{"compound": "MoSi₂ (C11b structure) with Mo replaced by Mn at the (112)[1-10] STGB", "system": "solute concentration per unit boundary area: 1.22 nm⁻²", "method": "r2SCAN + Landauer transport", "remark": "this method missed its lab check on pure metals' clean boundaries; the functionals differ widely on the added resistance; what a magnetic solute adds depends strongly on the functional; the functionals differ on the solute's moment; may not be converged; sensitive to the cell, as the crystal has few channels", "specific resistance, ↑ spin channel only [fΩ m²]": 41.6, "spin-resolved specific resistance (spin down) [fΩ m²]": 30.8}
{"compound": "Co at the Σ7 [0001] symmetric tilt grain boundary with (21-30) boundary plane in hcp Ru", "system": "dopant on Ru site, 3.28 dopant atoms/nm²", "method": "LDA + Landauer transport", "remark": "the same calculation in r2SCAN missed its lab check on pure metals' clean boundaries; what a magnetic solute adds depends strongly on the functional; the functionals differ on the solute's moment; may not be converged", "specific resistance, ↑ spin channel only [fΩ m²]": 1.11, "spin-resolved specific resistance (spin down) [fΩ m²]": 1.25}
{"compound": "Σ11 (113) twin boundary in B20 CoSi", "method": "r2SCAN + Landauer transport", "remark": "this method missed its lab check on pure metals' clean boundaries; sensitive to the cell, as the crystal has few channels; may not be converged", "specific resistance, ↑ spin channel only [fΩ m²]": 117, "spin-resolved specific resistance (spin down) [fΩ m²]": 81.9}
{"compound": "Ti substituting for Al at the Σ5 (310)[001] symmetric tilt grain boundary in L12 Al3Sc", "system": "0.95 solute atoms per nm²", "method": "LDA + Landauer transport", "remark": "the same calculation in r2SCAN missed its lab check on pure metals' clean boundaries; what a magnetic solute adds depends strongly on the functional; the functionals differ on the solute's moment; may not be converged; its magnetic state is unsure", "specific resistance, ↑ spin channel only [fΩ m²]": 3.76, "spin-resolved specific resistance (spin down) [fΩ m²]": 3.76}
{"compound": "Σ7 (21-30)[0001] symmetric tilt grain boundary in hcp Ti", "method": "PBEsol + Landauer transport", "remark": "the same calculation in r2SCAN missed its lab check; a lower structure may exist; may depend on the cell's size; its magnetic state is unsure", "specific resistance, ↑ spin channel only [fΩ m²]": 4.80, "spin-resolved specific resistance (spin down) [fΩ m²]": 4.81}
{"compound": "Mn impurity at the bcc Mo Σ5 (310)[001] symmetric tilt GB", "system": "dopant on Mo site, 6.37 dopant atoms/nm²", "method": "r2SCAN + Landauer transport", "remark": "this method missed its lab check on pure metals' clean boundaries; the functionals differ widely on the added resistance; what a magnetic solute adds depends strongly on the functional; the functionals differ on the solute's moment; may not be converged", "specific resistance, ↑ spin channel only [fΩ m²]": 1.89, "spin-resolved specific resistance (spin down) [fΩ m²]": 1.92}
{"compound": "Mn segregated at the fcc Cu Σ5 (310)[001] symmetric tilt GB", "system": "dopant on Cu site, 2.47 dopant atoms/nm²", "method": "r2SCAN + Landauer transport", "remark": "this method missed its lab check on pure metals' clean boundaries; the functionals differ widely on the added resistance; what a magnetic solute adds depends strongly on the functional; may not be converged", "specific resistance, ↑ spin channel only [fΩ m²]": 0.294, "spin-resolved specific resistance (spin down) [fΩ m²]": 0.431}
{"compound": "CsCl-type RuAl Σ3 (111)[1-10] symmetric tilt boundary with Co replacing Ru", "system": "solute concentration per unit boundary area: 1.62 nm⁻²", "method": "r2SCAN + Landauer transport", "remark": "this method missed its lab check on pure metals' clean boundaries; the functionals differ widely on the added resistance; what a magnetic solute adds depends strongly on the functional; the functionals differ on the solute's moment; may not be converged", "specific resistance, ↑ spin channel only [fΩ m²]": 3.04, "spin-resolved specific resistance (spin down) [fΩ m²]": 3.43}
{"compound": "Co segregated at the fcc Ir Σ5 (210)[001] symmetric tilt GB", "system": "dopant on Ir site, 3.03 dopant atoms/nm²", "method": "LDA + Landauer transport", "remark": "the same calculation in r2SCAN missed its lab check on pure metals' clean boundaries; what a magnetic solute adds depends strongly on the functional; may not be converged", "specific resistance, ↑ spin channel only [fΩ m²]": 1.13, "spin-resolved specific resistance (spin down) [fΩ m²]": 0.994}
{"compound": "CsCl-type NiAl bicrystal with Mn-for-Ni substitution at its Σ5 (310)[001] symmetric tilt boundary", "system": "solute concentration per unit boundary area: 1.29 nm⁻²", "method": "PBEsol + Landauer transport", "remark": "the same calculation in r2SCAN missed its lab check on pure metals' clean boundaries; what a magnetic solute adds depends strongly on the functional; may not be converged", "specific resistance, ↑ spin channel only [fΩ m²]": 1.11, "spin-resolved specific resistance (spin down) [fΩ m²]": 1.90}
{"compound": "Co at the Σ11 (113) symmetric tilt boundary about [1-10] in fcc Rh", "system": "dopant on Rh site, 1.19 dopant atoms/nm²", "method": "r2SCAN + Landauer transport", "remark": "this method missed its lab check on pure metals' clean boundaries; what a magnetic solute adds depends strongly on the functional; may not be converged", "specific resistance, ↑ spin channel only [fΩ m²]": 0.462, "spin-resolved specific resistance (spin down) [fΩ m²]": 0.436}
{"compound": "D022 Al3Nb(112) / 7.3 O atoms per nm² / D022 Al3Nb(112) junction", "system": "from bottom to top, no twist between close-packed directions, aligned leads", "method": "r2SCAN + Landauer transport", "remark": "this method missed its lab check on sharp joins of pure metals; an idealized interface; sensitive to the cell, as the crystal has few channels; it has moments that may be an artifact", "specific resistance, ↑ spin channel only [fΩ m²]": 20.6, "spin-resolved specific resistance (spin down) [fΩ m²]": 25.4}
{"compound": "the (33-62) twin boundary in WC-type TaN", "method": "PBEsol + Landauer transport", "remark": "the same calculation in r2SCAN missed its lab check on pure metals' clean boundaries; sensitive to the cell, as the crystal has few channels", "specific resistance, ↑ spin channel only [fΩ m²]": 81.8, "spin-resolved specific resistance (spin down) [fΩ m²]": 85.9}
{"compound": "junction of 2 hcp Ti(0001) monolayers sandwiched between bcc W(110) electrodes", "system": "bottom-to-top order, commensurate at 15:14:15 surface unit cells, ≤1.3% strain, close-packed directions aligned", "method": "PBEsol + Landauer transport", "remark": "the same calculation in r2SCAN missed its lab check on sharp joins of pure metals; an idealized interface; a layer is distorted or partly rebuilt; its magnetic state is unsure", "specific resistance, ↑ spin channel only [fΩ m²]": 3.78, "spin-resolved specific resistance (spin down) [fΩ m²]": 3.78}
{"compound": "MnP-type NiSi(010) / 4 atomic planes of hcp Ti(0001) / MnP-type NiSi(010) junction", "system": "stack listed bottom to top, 1:4:1 surface unit cells, maximum strain 3.4%, twist between close-packed rows of successive crystals 13° then 13°", "method": "r2SCAN + Landauer transport", "remark": "this method missed its lab check on sharp joins of pure metals; an idealized interface; a layer is distorted or partly rebuilt", "specific resistance, ↑ spin channel only [fΩ m²]": 11.1, "spin-resolved specific resistance (spin down) [fΩ m²]": 11.2}
{"compound": "hcp Ti(0001) / C54 TiSi2(001) junction", "system": "lowermost crystal listed first, lattice-matched at 19:7 surface cells with up to 0.9% strain, close-packed rows rotated in plane by 11° from the preceding crystal's, axes a, b, c in order of increasing length", "method": "PBEsol + Landauer transport", "remark": "the same calculation in r2SCAN missed its lab check on sharp joins of pure metals; an idealized interface; may not be converged; its magnetic state is unsure", "specific resistance, ↑ spin channel only [fΩ m²]": 6.89, "spin-resolved specific resistance (spin down) [fΩ m²]": 6.90}
{"compound": "the L12 Al3Sc(111) / about 10 Å of melt-quenched TiN / L12 Al3Sc(111) junction", "system": "the lowest in energy of 3 small samples, listed from the bottom up, close-packed rows parallel, the two leads twinned", "method": "PBEsol + Landauer transport", "remark": "the same calculation in r2SCAN missed its lab check on sharp joins of pure metals; a learned potential made the glass; the film has reacted with the leads; its magnetic state is unsure", "specific resistance, ↑ spin channel only [fΩ m²]": 10.3, "spin-resolved specific resistance (spin down) [fΩ m²]": 10.3}
{"compound": "the bcc Mo(110) / 9 atomic planes of O-terminated monoclinic MoO2(010) / hcp Ru(0001) junction", "system": "listed from the bottom up, matched at 23:6:27 surface cells, strained by up to 4%, each crystal's close-packed rows turned from the last one's by 5° then 24°", "method": "LDA + Landauer transport", "remark": "the same calculation in r2SCAN missed its lab check on sharp joins of pure metals; an idealized interface; a layer is distorted or partly rebuilt; its magnetic state is unsure; may not be converged; a lower structure may exist", "specific resistance, ↑ spin channel only [fΩ m²]": 6.66, "spin-resolved specific resistance (spin down) [fΩ m²]": 6.66}